r2SCAN meta-GGA predicts that the (001) surface of Ba2Cu3O4Cl2 (space group I4/mmm) (ending in half a plane of Cl over Ba) has a tensile surface stress averaged over directions of 0.1 N/m.
r2SCAN meta-GGA predicts that the (111) cubic SrPtGe surface (space group P2$_1$3) (top layer 3 Sr, then 3 Pt) has a work function of 2.36 eV.
HSE06 hybrid DFT predicts that a H interstitial neighboring a H interstitial in wurtzite zinc monoxide (space group P6$_3$mc) has a transition level above valence band (+2/0) of 2.36 eV and a transition level below conduction band (+2/0) of 0.17 eV.
r2SCAN+rVV10 gives the (110) tetragonal MgHgZn$_2$Se$_4$ surface (space group I$\bar{4}$2m) (top layer MgHgSe$_2$, then Zn$_2$Se$_2$, from the bulk band edges) an electron affinity of 4.47 eV.
r2SCAN meta-GGA gives the (10$\bar{1}$0) hexagonal SrHg$_3$ surface (space group P6$_3$/mmc) (top layer Sr, then Hg) a tensile surface stress averaged over directions of -0.1 N/m.
r2SCAN meta-GGA predicts that the (11$\bar{2}$0) hexagonal YGaO$_3$ surface (space group P6$_3$cm) (top layer O, then Ga$_3$O$_5$, from the bulk band edges) has an ionization energy of 6.41 eV.
r2SCAN with HSE06 band edges gives a Mg atom occupying an Y lattice site in YAM (yttrium aluminium monoclinic) (site 4e at 0.41 0.63 0.06) (remark: further charges may be stable) an emission width at 300 K (electron capture at charge 0) of 0.73 eV.
r2SCAN meta-GGA predicts that a neutral missing N atom in triclinic Ba$_2$CrN$_3$ (space group P$\bar{1}$) (site 2i at 0.4 0.85 0.89, N-rich) has a unrelaxed formation energy of 3.18 eV and a change of net moment of 1 μB.
HSE06 hybrid DFT predicts that P$_\text{i}$ diffusion in orthorhombic yttrium(III) fluoride (space group Pnma) (orthorhombic, charge state -1) has a migration barrier (along [0 1 0]) of 1.09 eV.
r2SCAN meta-GGA gives the (100) surface of Sc4C5 (space group Pbam) (ending in Sc over C) a surface energy of 1.75 J/m2.
HSE06 hybrid DFT predicts that vanadium on the Zn site in monoclinic Zn$_4$V$_2$O$_9$ (space group P2$_1$) (site 2a at 0.28 0.7 0.39) has a transition level above valence band (+3/+2) of 1.50 eV, a transition level below conduction band (+3/+2) of 2.49 eV, a transition level above valence band (+2/+1) of 2.10 eV, a transition level below conduction band (+2/+1) of 1.90 eV, a transition level above valence band (+1/0) of 2.90 eV and a transition level below conduction band (+1/0) of 1.09 eV.
r2SCAN with HSE06 band edges gives P on S's site in MgS (space group F-43m) (in the growth that favours it most) a formation energy with Fermi level in mid gap of 1.63 eV.
r2SCAN meta-GGA predicts that a vanadium atom occupying a Si lattice site in 3C-carborundum (space group F$\bar{4}$3m) has a transition level above valence band (+1/0) of 1.09 eV and a transition level above valence band (0/-1) of 1.85 eV.
r2SCAN meta-GGA gives a neutral missing Si atom in tetragonal YPd$_2$Si$_2$ (space group I4/mmm) (Si-rich) a formation energy of 2.34 eV.
r2SCAN+U predicts that the (100) monoclinic Rb$_2$NaMnO$_4$ surface (space group P2$_1$/m) (top layer Na, then 2 O, from the bulk band edges) has an electron affinity of 1.42 eV.
r2SCAN meta-GGA gives SrZnAsF (space group P4/nmm) a volume of 19.2 Å³/atom.
r2SCAN+U gives a random alloy of Ca0.875Sr0.125V4O9 (space group P4/n) a mixing energy of 0.7 meV/atom, an interaction parameter of 0.095 eV per shared site, a net spin moment of 0.00 μB/atom, a density of 3.76 g/cm³ and a volume above Vegard's law of -0.3 %.
r2SCAN meta-GGA predicts that the (100) cubic Pd$_{16}$S$_7$ surface (space group I$\bar{4}$3m) (top layer 3 S, then 2 Pd and, on the other side, top layer 2 Pd, then 2 Pd and 2 S) has a mean surface energy of 1.24 J/m² and a mean tensile surface stress averaged over directions of 1.5 N/m.
HSE06 hybrid DFT gives the (010) orthorhombic CuNi$_3$O$_4$ surface (space group Cmmm) (top layer O, then 2 Ni, from the bulk band edges) an electron affinity of 2.88 eV.
r2SCAN+rVV10 with HSE06 band edges predicts that S on N's site in h-BN (space group P63/mmc) (in the growth that favours it most) (remark: The perfect crystal gains by a distortion that a defect or a carrier set off in another calculation, so it is probably unstable at 0 K, and these numbers are for the undistorted form) has a formation energy with Fermi level in mid gap of 2.59 eV.
r2SCAN with HSE06 band edges predicts that N on Ge's site in BeGeN2 (space group I-42d) has a transition level above valence band (+1/0) of 2.10 eV, a transition level below conduction band (+1/0) of 2.36 eV, a transition level above valence band (0/-1) of 3.24 eV, a transition level below conduction band (0/-1) of 1.22 eV, a transition level above valence band (-1/-2) of 3.43 eV and a transition level below conduction band (-1/-2) of 1.03 eV.
r2SCAN meta-GGA gives the (103) tetragonal TlCu$_6$S$_4$ surface (space group I4/mmm) (top layer S, then Cu) a tensile surface stress averaged over directions of 0.3 N/m.
r2SCAN meta-GGA gives the (11$\bar{2}$1) hexagonal ScIr$_3$B$_2$ surface (space group P6/mmm) (top layer Ir, then ScIr$_2$B$_2$) a work function of 5.08 eV.
HSE06 hybrid DFT predicts that the (131) monoclinic discandium trisulfide surface (space group C2/m) (top layer Sc$_2$S$_3$, then Sc$_2$S$_3$, from the bulk band edges) has an electron affinity of 4.15 eV.